Computed values

With rev-vdW-DF2, we obtain for the neutral Bi vacancy (12-fold site) in monoclinic Bi2 Mg1 [No. 12] (bismuth-rich, 36 atoms/cell) (remark: doubtful: it includes the strain energy of another functional's geometry) an energy of formation of 0.53 eV.

With PET-OMAD-S (machine-learned potential), we obtain for the neutral K vacancy in monoclinic As2 Au1 Cu1 K4 [No. 12] (32-atom host supercell, chemical potentials taken from the elemental phases) an energy of formation of 0.88 eV.

Calculations on the neutral Sr vacancy in tetragonal Pd1 Rh4 Sb3 Sr2 [No. 115] (30-atom host supercell, chemical potentials taken from the elemental phases) with PBEsol yield an energy of formation of 3.58 eV.

Calculations on the neutral In vacancy (site 2 of 2) in tetragonal Ca1 Ga1 In6 [No. 123] (32-atom host supercell, chemical potentials taken from the elemental phases) with HSE06 (remark: doubtful: it includes the strain energy of another functional's geometry) yield an energy of formation of 0.65 eV.

With r2SCAN, we obtain for a neutral Zn-on-Mg antisite in MgZnS2 [Pna21] (32-atom cell, from the pure elements) an energy of formation of 1.38 eV.

Calculations on a neutral C interstitial in tetragonal Co2 Pt1 [No. 139] (platinum-rich, 27 atoms/cell) with HSE06 (remark: doubtful: it includes the strain energy of another functional's geometry) yield an energy of formation of 2.03 eV.

Calculations on the neutral Ru vacancy (site 2 of 2) in orthorhombic Pd1 Ru3 Si3 Zr2 [No. 38] (36-atom host supercell, chemical potentials taken from the elemental phases) with BEEF-vdW (remark: doubtful: it includes the strain energy of another functional's geometry) yield an energy of formation of 1.60 eV.

Calculations on a neutral Te vacancy (next to 1 Ca, 3 Pb and 2 Sn) in CaPb2SnTe4 [P2/m] (32-atom cell, from the pure elements) with N12 (remark: doubtful: it includes the strain energy of another functional's geometry) yield an energy of formation of 1.98 eV.

With SCAN+rVV10, we obtain for a neutral O vacancy in Cd2OS [Cmc21] (32-atom cell, from the pure elements) (remark: doubtful: it includes the strain energy of another functional's geometry) an energy of formation of 2.87 eV.

With PBEsol, we obtain for a neutral N-on-Sc antisite defect in monoclinic Ga2 N4 Sc1 Y1 [No. 10] (32-atom host supercell, chemical potentials taken from the elemental phases) an energy of formation of 6.70 eV.

Calculations on the neutral Se vacancy (site 1 of 2) in rhombohedral manganese selenide [No. 166] (selenium-rich, 24 atoms/cell) with MACE-MPA-0 (machine-learned potential) (remark: not the ground state) yield an energy of formation of 3.20 eV.

Calculations on a neutral Ge-on-Sn antisite (next to 2 C) in Sn2Si6C5Ge3 [Pm] (32-atom cell, from the pure elements) with r2SCAN-L (remark: doubtful: it includes the strain energy of another functional's geometry) yield an energy of formation of -1.15 eV.

Calculations on a neutral O self-interstitial in tetragonal Cr1 Mg6 Mn1 O8 [No. 123] (32-atom host supercell, chemical potentials taken from the elemental phases) with PBEsol yield an energy of formation of 0.64 eV.

Calculations on the neutral Te vacancy (site 1 of 4) in trigonal ordered SnS0.75Se0.25Te [No. 156] (36-atom host supercell, chemical potentials taken from the elemental phases) with PET-OMat-S (machine-learned potential) (remark: doubtful: it includes the strain energy of another functional's geometry) yield an energy of formation of -0.74 eV.

Calculations on the neutral Ni vacancy (next to 2 Pt and 6 Sn) in trigonal Ni3 Pt2 Sn4 [No. 156] (36-atom host supercell, chemical potentials taken from the elemental phases) with PET-OMat-S (machine-learned potential) yield an energy of formation of 0.88 eV.

Calculations on a neutral C interstitial in cubic Ag1 Mg2 Y1 [No. 216] (32-atom host supercell, chemical potentials taken from the elemental phases) with LDA (remark: doubtful: it includes the strain energy of another functional's geometry) yield an energy of formation of 1.42 eV.

Calculations on a neutral Rh-on-Ni antisite (site 2 of 2) in FeRhNi6 [P-6m2] (24-atom cell, from the pure elements) with mBEEF (remark: doubtful: it includes the strain energy of another functional's geometry) yield an energy of formation of 0.09 eV.

With r2SCAN+rVV10, we obtain for the neutral Pd vacancy (next to 4 Mg, 6 Pd and 4 Sc) in tetragonal Mg1 Pd3 Sc2 [No. 123] (24-atom host supercell, chemical potentials taken from the elemental phases) (remark: doubtful: it includes the strain energy of another functional's geometry) an energy of formation of 2.07 eV.

With r2SCAN+rVV10, we obtain for a neutral Fe vacancy (site 1 of 3) in ScHf2Fe9 [R-3m] (36-atom cell, from the pure elements) (remark: doubtful: it includes the strain energy of another functional's geometry) an energy of formation of 2.96 eV.

Calculations on a neutral Ga vacancy in InGaAl2P4 [R3m] (32-atom cell, from the pure elements) with PET-OMat-S (machine-learned potential) yield an energy of formation of 4.21 eV.

With HSE06, we obtain for the neutral Hf vacancy (site 2 of 2) in rhombohedral C1 Hf2 Sn1 [No. 160] (28-atom host supercell, chemical potentials taken from the elemental phases) (remark: doubtful: it includes the strain energy of another functional's geometry) an energy of formation of 4.25 eV.

With MACE-MPA-0 (machine-learned potential), we obtain for a neutral vanadium-on-In antisite defect in cubic In1 Nb1 V4 [No. 216] (24-atom host supercell, chemical potentials taken from the elemental phases) an energy of formation of -0.02 eV.

With PBEsol+D3(BJ), we obtain for a neutral Mg interstitial in MgSe2 [Pnnm] (24-atom cell, Se-rich) (remark: doubtful: it includes the strain energy of another functional's geometry) an energy of formation of 1.63 eV.

Calculations on a neutral Sn interstitial in SnSi4C5 [Cm] (30-atom cell, from the pure elements) with MACE-MPA-0 (machine-learned potential) yield an energy of formation of 10.06 eV.

Calculations on the neutral Si vacancy in a sheet of silicon monosulfide (silicon-rich, 48 atoms/cell) with MACE-MPA-0 (machine-learned potential) yield an energy of formation of 1.66 eV.

With r2SCAN, we obtain for the neutral Hf vacancy in hexagonal Hf3 Mg3 Zr1 [No. 176] (28-atom host supercell, chemical potentials taken from the elemental phases) an energy of formation of 1.94 eV.

Calculations on the neutral Cs vacancy in cubic Br6 Cs2 Ta1 [No. 225] (36-atom host supercell, chemical potentials taken from the elemental phases) with rev-vdW-DF2 (remark: doubtful: it includes the strain energy of another functional's geometry) yield an energy of formation of 2.79 eV.

With r2SCAN, we obtain for a neutral Ag-on-Mo antisite defect (site 3 of 3) in tetragonal Ag1 Mo7 [No. 123] (silver-rich, 32 atoms/cell) an energy of formation of 1.93 eV.

With GAM, we obtain for the neutral Mg vacancy in rhombohedral Mg1 S2 Sc1 [No. 166] (28-atom host supercell, chemical potentials taken from the elemental phases) an energy of formation of -1.16 eV.

Calculations on a neutral Li interstitial in trigonal Cd2 Mg1 Te3 [No. 156] (36-atom host supercell, chemical potentials taken from the elemental phases) with HSE06 (remark: doubtful: it includes the strain energy of another functional's geometry) yield an energy of formation of 0.59 eV.

Calculations on the neutral Sc vacancy in tetragonal Cu2 O5 Sc2 Se2 Sr3 [No. 139] (28-atom host supercell, chemical potentials taken from the elemental phases) with r2SCAN+D3(BJ)-ATM yield an energy of formation of 12.55 eV.

With HSE06, we obtain for a neutral P-on-Ga antisite in In3GaP3Sb [Amm2] (32-atom cell, from the pure elements) (remark: doubtful: it includes the strain energy of another functional's geometry) an energy of formation of 2.61 eV.